With r2SCAN (VASP), we obtain for the oxygen left on a one-atom-thick palladium overlayer on the (0001) face of ruthenium by an exposure of 1 L to O2 at 450 K an adsorption energy of the last O atoms of -0.912 eV and a mean O adsorption energy of -0.905 eV.

Calculations on the oxygen left on a one-atom-thick palladium overlayer on the (111) face of gold by an exposure of 3 L to O2 at 350 K with BEEF-vdW (VASP) yield an adsorption energy of the last O atoms of -1.19 eV and a mean O adsorption energy of -1.17 eV.

Calculations on oxygen on Ru(0001), after 4 L of O2 at 200 K with the mean of r2SCAN and BEEF-vdW yield an adsorption energy of the last O atoms of -1.92 eV and a mean O adsorption energy of -2.42 eV.

With PET-MAD (a learned potential), we obtain for oxygen on V(110), after 300 L of O2 at 600 K an adsorption energy of the last O atoms of -3.83 eV and a mean O adsorption energy of -5.49 eV.

Calculations on the tungsten (110) surface with adsorbed O from an O2 exposure of 4 × 10⁻⁶ Torr·s at 200 K with the mean of r2SCAN and BEEF-vdW yield an adsorption energy of the last O atoms of -3.76 eV and a mean O adsorption energy of -3.95 eV.

Calculations on the rhodium (111) surface with adsorbed O from an O2 exposure of 30 × 10⁻⁶ Torr·s at 300 K with PET-MAD (a learned potential) yield an adsorption energy of the last O atoms of -2.03 eV and a mean O adsorption energy of -2.51 eV.

With the mean of r2SCAN and BEEF-vdW, we obtain for the oxygen left on a one-atom-thick ruthenium overlayer on the (111) face of platinum by an exposure of 1.5 L to O2 at 400 K an adsorption energy of the last O atoms of -3.05 eV and a mean O adsorption energy of -3.08 eV.

With the mean of r2SCAN and BEEF-vdW, we obtain for oxygen on a monolayer of Rh on Ir(111), after 50 L of O2 at 450 K an adsorption energy of the last O atoms of -1.51 eV and a mean O adsorption energy of -1.74 eV.

With PET-MAD (a learned potential), we obtain for the palladium (111) surface with adsorbed O from an O2 exposure of 30 × 10⁻⁶ Torr·s at 400 K an adsorption energy of the last O atoms of -0.945 eV and a mean O adsorption energy of -1.74 eV.

With PET-MAD (a learned potential), we obtain for the aluminum (111) surface with adsorbed O from an O2 exposure of 300 × 10⁻⁶ Torr·s at 600 K an adsorption energy of the last O atoms of -5.81 eV and a mean O adsorption energy of -5.82 eV.